{"formula": "Sr4Sn2SbP3", "sg": "Cm", "xc": "HSE", "calculated bandgap [eV]": 0.7}
{"formula": "tantalum iron boride (TaFeB4)", "sg": "P6/mmm", "xc": "OFR2", "calculated bandgap [eV]": 0.0}
{"formula": "Ru2Co3Ni9Zn2", "sg": "Fmm2", "xc": "GGA-PBEsol", "calculated bandgap [eV]": 0.0}
{"formula": "ordered Ga0.6Al0.4As0.6Sb0.4", "sg": "Cm", "xc": "MGGAC", "calculated bandgap [eV]": 1.7}
{"formula": "intermetallic IrAu5", "sg": "P-1", "xc": "HSE", "calculated bandgap [eV]": 0.0}
{"formula": "Mn2Ta2O7", "sg": "C2/m", "case": "(010) surface, 8.9 Å film", "xc": "HSE12s", "remark": "not the ground state", "calculated bandgap [eV]": 4.5}
{"formula": "copper titanium telluride (Cu2TiTe3)", "sg": "P2_1/m", "xc": "HSE12s", "remark": "doubtful", "calculated bandgap [eV]": 0.4}
{"formula": "Sc5SiS4", "sg": "I4/m", "case": "(110) surface, 5.8 Å film", "xc": "HSE", "calculated bandgap [eV]": 0.0}
{"formula": "intermetallic Mg2Ru2Sn", "case": "(100)-cut slab, about 10 Å thick (on the ordered crystal's own axes)", "xc": "HSE", "calculated bandgap [eV]": 0.0}
{"formula": "Cu2CdSiS3Se", "sg": "Cm", "case": "(010) surface, 11.6 Å film", "xc": "r²SCAN", "calculated bandgap [eV]": 1.6}
{"formula": "TiPt3", "sg": "I4/mmm", "case": "(100) surface, 7.8 Å film", "xc": "HISS", "calculated bandgap [eV]": 0.0}
{"formula": "La3PdPt3Ga4", "sg": "Imm2", "xc": "HSE", "calculated bandgap [eV]": 0.0}
{"formula": "magnesium telluride (MgTe)", "sg": "R-3m", "case": "two-dimensional structure, 4 layers", "xc": "r2SCAN+D3(BJ)", "calculated bandgap [eV]": 2.7, "measured": "bulk MgTe (phase not stated): band gap 3.5 eV (approximate value)"}
{"formula": "intermetallic BaZn3Ga", "sg": "I4mm", "xc": "HSE", "calculated bandgap [eV]": 0.0}
{"formula": "RuGeSi(001) slab", "sg": "P4/nmm", "case": "10.7 Å film", "xc": "HSE", "calculated bandgap [eV]": 0.0}
{"formula": "vanadium palladium silver sulfide (V2PdAgS4)", "sg": "P-3m1", "case": "(11-20) slab, 4.7 Å film", "xc": "HSE", "calculated bandgap [eV]": 0.0}
{"formula": "RbLi2BiCl6", "sg": "R-3", "case": "(11-20) surface, 6.6 Å film", "xc": "HISS", "remark": "doubtful: the cells may differ in a second way, such as a distortion that only some of them made, so their differences needn't come from the stated change", "calculated bandgap [eV]": 5.1}
{"formula": "intermetallic NbAu2(001) slab", "sg": "Cmcm", "case": "9.6 Å film", "xc": "HSE", "calculated bandgap [eV]": 0.0}
{"formula": "titanium zinc arsenide (Ti6ZnAs2)", "sg": "P-62m", "xc": "HSE12s", "calculated bandgap [eV]": 0.0}
{"formula": "Zr3GeS2Se6", "sg": "P1", "xc": "LDA", "calculated bandgap [eV]": 0.0}
{"formula": "ScPt2Zn2Ga2", "sg": "R-3m", "case": "(0001) surface, 20.7 Å film", "xc": "LDA (VWN)", "calculated bandgap [eV]": 0.0}
{"formula": "magnesium zinc oxide (Mg2ZnO3)", "sg": "P4/nmm", "case": "(100) slab, 9.0 Å film", "xc": "HSE", "calculated bandgap [eV]": 2.5}
{"formula": "barium cerium nitride (BaCeN2)", "sg": "P6_3/mmc", "case": "(11-20) slab, 5.5 Å film", "xc": "GGA-PBEsol", "calculated bandgap [eV]": 0.4}
{"formula": "intermetallic IrCu3Al6", "case": "(11-20)-cut slab, about 8 Å thick, with Co for the outermost Al", "xc": "HSE", "calculated bandgap [eV]": 0.0}